| Formula | Space group | Case | Method | Remark | Result |
|---|---|---|---|---|---|
| reactant complex (RC) of the protolysis Ti(NH2)I3(g) + NH3(g) → Ti(NH2)2I2(g) + HI(g) | - | 2S+1 = 1 | r²SCAN-D4//ωB97X-D3(BJ) | not checked against measurements | relative enthalpy at 298 K (vs. separated reactants) -64.0 kJ/mol |
| Pd2Al3 | P-3m1, no. 164 | free-standing [10-10] NW (diameter 0.64 nm), periodic Al9Pd6 cell of 15 atoms, current parallel to the wire, at 300 K | PBEsol on rescaled r²SCAN geometries | not checked against measurements; partly reconstructed from the ideal cut | ballistic Landauer conductance at μ − E_F = -0.2 eV 3.76 G₀; ballistic Landauer conductance at μ − E_F = -0.1 eV 4.00 G₀; ballistic Landauer conductance at μ − E_F = +0.1 eV 3.55 G₀; ballistic Landauer conductance at μ − E_F = +0.2 eV 1.67 G₀ |
| β-Si3N4 | P63/m | C on N's site next to Si on N's site, charge -1, spin 1/2, on the N site with 3 Si at a mean 1.73 Å and the N site with 3 Si at a mean 1.73 Å, about C1 symmetry, nucleus: Si with 1 C at 1.95 Å and 3 Si at 2.11 to 2.19 Å, part of the defect, 2.11 Å from the atom with the most spin | PBEsol on HSE06 geometries | this charge is never the stable one | ∫(ρ↑ − ρ↓) dV over the atom's Voronoi cell 0.152 electrons |
| bare Co(0001) | - | P atom (bonded to 3 H, and to 2 Co of the surface) of intact adsorbed PH3, coverage 1.19 per nm² | PBEsol ΔSCF on r²SCAN+rVV10 geometries | not checked against measurements; at best metastable, as a reacted form is lower | XPS chemical shift of P 2p3/2 vs. P bonded to 3 H in PH3(g) (adsorbate-free surface work function added) -1.66 eV |
| TiC (titanium carbide) | Fm-3m, no. 225 | bound O–vacancy pair, with the vacancy on the C site,, oxygen with 6 Ti in its first coordination shell | r²SCAN+rVV10 on rescaled r²SCAN geometries | not checked against measurements | binding energy E_b between the vacancy and the O interstitial (zero-point vibrations omitted, positive if binding is favourable) 4.32 eV; zero-point-corrected vacancy binding energy E_bind of interstitial O (ZPE from r2SCAN, positive when binding is favorable) 4.32 eV |
| Ru(0001) + 1/4 ML O (hcp hollows, 2×2) | - | band of the antisymmetric N-C stretch of CH3 bonded to N (mixed with the rock of CH3 bonded to N; the lower in wavenumber of 2 such; one mode per cell) at the reacting site after the step Hf(NMe2)4 → Hf(NMe2)3* + NMe2*, 1.0 nm² surface cell | r²SCAN+rVV10 | such values missed their lab check in r2SCAN+rVV10; the product may have lower forms | harmonic wavenumber 1034 1/cm |
| a-HfO2 with F coverage of 6.7 nm⁻² | - | C atom (bonded to 3 H and Ga; C-Ga 1.99 Å) of intact adsorbed GaMe3, surface coverage 0.84 nm⁻² | r²SCAN ΔSCF on r²SCAN+rVV10 geometries | not checked against measurements; one small patch, and a learned potential made the glass; the surface is metastable, as it has a lower form | ΔBE(C 1s) vs. C bonded to 3 H and Ga in GaMe3(g) -0.40 eV; C 1s initial-state shift with respect to C bound to 3 H and Ga in the gas-phase GaMe3 molecule 0.88 eV; screening contribution to the C 1s CLS relative to gas-phase trimethylgallium (C bonded to 3 H and Ga) -1.28 eV |
| reactant complex of the gas-phase protolysis W((CH3)3CN)2(N(CH3)2)2 + CH3OH → W((CH3)3CN)2(N(CH3)2)(CH3O) + HN(CH3)2 | - | 2S+1 = 1 | ωB97X-D3(BJ) | - | length of the W–N bond that is cleaved in the reaction 1.98 Å; W-N Mayer bond order (bond broken by the reaction) 0.95; length of the H–O bond that is cleaved in the reaction 0.97 Å; H-O Mayer bond order (bond broken by the reaction) 0.92; W-O bond distance (bond that forms during the reaction) 3.81 Å; W-O MBO (bond formed on reaction) 0.04 |
| reaction AlH3(N(CH3)3)* → AlH3* + N(CH3)3* on Rh(111) precovered with 1.3 hfac per nm² | - | 1.57 nm² cell, hfac: hexafluoroacetylacetonate | RPBE//rev-vdW-DF2 | only an estimate, as no saddle converged | transition-state energy relative to the gas-phase reactant -0.47 eV |
| Ga-substituted polar orthorhombic ZrO2 with Ga on 6.25% of cation sites and 1.56% of the O sites vacant to compensate it | - | (001) epitaxial film, biaxial strain of -1%, alloy modelled by one Zr30Ga2O63 SQS, spatially uniform switching where the spacer layers turn polar and the polar layers turn into spacers | HSE06 on r²SCAN+rVV10 geometries | not checked against measurements | energy barrier to polarisation reversal, ΔE_b 29.2 meV per formula unit |
| wz-AlN:Mg,Sn with 25% Mg and 25% Sn as percentages of all cation sites | - | no applied stress, one quasirandom Al24Mg12Sn12N48 supercell, lowest-energy route found for polarity inversion of 48 f.u., path unconstrained | HSE06 on r²SCAN+rVV10 geometries | not checked against measurements | energy barrier to polarisation reversal, ΔE_b 77.1 meV per formula unit |
| RhSi (rhodium silicide) | Pnma, no. 62 | Mg solute, rich limits from the elemental reference phases or the onset of spontaneous vacancy formation, neglecting secondary compound phases | optB86b-vdW on r²SCAN geometries | the same calculation in r2SCAN missed its lab check | equilibrium activation energy Q for diffusion via Si vacancies in the Rh-rich limit, measured from its lowest-energy site 2.24 eV; Si-rich equilibrium activation enthalpy of diffusion via V_Si, with its most stable site as the zero of energy 4.86 eV |
| wurtzite gallium nitride | P6_3mc, no. 186 | phosphorus–iron complex (P_{N}–Fe_{Ga}), charge -1, spin 2, about Cs symmetry, nucleus: Ga with 4 N at 1.90 to 1.96 Å, 3.27 Å from the atom with the most spin, mean of 2 alike | r²SCAN on HSE06 geometries | the isotropic part lacks core polarization; in a test radical the isotropic part was over 25% off the all-electron value | A_iso(⁶⁹Ga) 9.41 MHz; Ga-69 dipolar hyperfine constant A_dip (A∥ = A_iso + 2A_dip) 0.70 MHz |
| amorphous multicomponent oxide with In, Ga and Zn cations in a mole ratio of 1:2:1 | - | O atom (neighbours Ga at 1.84 Å (which has 5 O), Ga at 1.86 Å (5 O), Zn at 2.08 Å (5 O), Zn at 2.09 Å (4 O)), pristine structure from quench run 5, 1 eV line broadening, absolute energy scale set by the measured peak of ZnO | r²SCAN with a full core hole | such values missed their lab check; a learned potential made the glass | X-ray absorption onset E_onset at the O K edge (0.25 Mb criterion) 532.55 eV; center of mass of the O K-edge XAS spectrum between 528 and 548 eV 539.32 eV; position of the 1st of 2 absorption peaks at the O K edge 535.2 eV; energy of the 2nd of 2 peaks in the O K-edge XANES 539.6 eV |
| pristine Al(111) | - | ordered monolayer of the carboxylic acid C3H6O2 (R-COOH → RCOO* + ½ H2, R = ethyl) | optB88-vdW on rev-vdW-DF2 geometries | this kind of calculation missed its lab check | most favourable monolayer density in terms of energy per molecule (of 3.63, 4.15 and 4.84) 4.84 molecules/nm² |
| a-SiO2 surface at a coverage of 4.1 F nm⁻² | - | etch step (*O)SiF3 + HF(g) + HF(g) → *OH + HF(g) + SiF4(g) (HF breaking the last Si-O back bond, with a second HF as the proton's relay; once the site has reacted with 2 HF), four-coordinate Si site, Si-F = 1.56/1.57/1.57 Å and Si-O = 1.60 Å in the initial state, 1.60 Å bond dissociates, 1.45 nm² periodic cell | r²SCAN+rVV10 | one patch of a glass that a learned potential made; one site of one small amorphous model; the surface is metastable, as it has a lower form; charges from the smooth valence density | QTAIM charge of the reacting O atom in the transition state -1.56 e; QTAIM charge of the reacting Si atom in the transition state 3.29 e |